{"compound": "Mo(110) (clean) vs. a-SiO2 (4.1 OH nm⁻²)", "system": "initial uptake of HfI4 with no inhibitor, precursor supplied at 10 Pa", "method": "transition-state theory on rev-vdW-DF2//r²SCAN+rVV10 (no better than guessing on published processes)", "remark": "this method missed its lab check on sticking probabilities; first steps on ideal surfaces, not a film's selectivity; one patch of a glass that a learned potential made; the reference surface relaxed to a lower form; the slab has a lower form; this approach missed its lab check on selectivity; uptake on Mo(110) may be too high", "log10 of the uptake rate on Mo(110) over that on SiO2 (150 °C)": 0.0, "log10 of the uptake rate on Mo(110) over that on SiO2 (250 °C)": 0.0, "log10 of the uptake rate on Mo(110) over that on SiO2 (350 °C)": 0.2}